First-principles data

Formula, Method, Remark, Result
amorphous B45N45C10 at 1.925 g/cm³, r2SCAN+rVV10, a learned potential made the glass, "vibrational specific heat (harmonic, T = 100 K) 0.207 kJ/(kg K); vibrational specific heat (harmonic, T = 150 K) 0.370 kJ/(kg K); vibrational specific heat (harmonic, T = 200 K) 0.542 kJ/(kg K); vibrational specific heat (harmonic, T = 250 K) 0.709 kJ/(kg K); vibrational specific heat (harmonic, T = 300 K) 0.864 kJ/(kg K); vibrational specific heat (harmonic, T = 400 K) 1.13 kJ/(kg K)"
"amorphous La2O3-Ta2O5-Al2O3 (31 mol% Ta2O5 and 25 mol% Al2O3, balance La2O3)", r2SCAN+rVV10, a learned potential made the glass, "vibrational specific heat (harmonic, T = 100 K) 0.155 kJ/(kg K); vibrational specific heat (harmonic, T = 150 K) 0.224 kJ/(kg K); vibrational specific heat (harmonic, T = 200 K) 0.277 kJ/(kg K); vibrational specific heat (harmonic, T = 250 K) 0.317 kJ/(kg K); vibrational specific heat (harmonic, T = 300 K) 0.347 kJ/(kg K); vibrational specific heat (harmonic, T = 400 K) 0.386 kJ/(kg K)"
amorphous Ge44S56, r2SCAN+rVV10, a learned potential made the glass, "vibrational specific heat (harmonic, T = 500 K) 0.481 kJ/(kg K); vibrational specific heat (harmonic, T = 600 K) 0.486 kJ/(kg K)"
amorphous B0.46Al0.28Si0.26OxNy (N/(N+O) = 0.5), r2SCAN+rVV10, a learned potential made the glass, "vibrational specific heat (harmonic, T = 500 K) 1.09 kJ/(kg K); vibrational specific heat (harmonic, T = 600 K) 1.18 kJ/(kg K)"
amorphous Ge49S37Se14, r2SCAN+rVV10, a learned potential made the glass, "vibrational specific heat (harmonic, T = 100 K) 0.258 kJ/(kg K); vibrational specific heat (harmonic, T = 150 K) 0.325 kJ/(kg K); vibrational specific heat (harmonic, T = 200 K) 0.361 kJ/(kg K); vibrational specific heat (harmonic, T = 250 K) 0.381 kJ/(kg K); vibrational specific heat (harmonic, T = 300 K) 0.394 kJ/(kg K); vibrational specific heat (harmonic, T = 400 K) 0.407 kJ/(kg K)"
amorphous Ta65La35 oxide, r2SCAN+rVV10, a learned potential made the glass, "vibrational specific heat (harmonic, T = 500 K) 0.350 kJ/(kg K); vibrational specific heat (harmonic, T = 600 K) 0.361 kJ/(kg K)"
"amorphous ZnO-GeO2-WO3-Al2O3 (28.7 mol% GeO2, 17.4 mol% WO3 and 2.6 mol% Al2O3, balance ZnO)", r2SCAN+rVV10, a learned potential made the glass, "vibrational specific heat (harmonic, T = 500 K) 0.520 kJ/(kg K); vibrational specific heat (harmonic, T = 600 K) 0.539 kJ/(kg K)"
amorphous Hf0.59Al0.41OxNy (N/(N+O) = 0.49), r2SCAN+rVV10, a learned potential made the glass, "vibrational specific heat (harmonic, T = 100 K) 0.120 kJ/(kg K); vibrational specific heat (harmonic, T = 150 K) 0.184 kJ/(kg K); vibrational specific heat (harmonic, T = 200 K) 0.238 kJ/(kg K); vibrational specific heat (harmonic, T = 250 K) 0.281 kJ/(kg K); vibrational specific heat (harmonic, T = 300 K) 0.314 kJ/(kg K); vibrational specific heat (harmonic, T = 400 K) 0.358 kJ/(kg K)"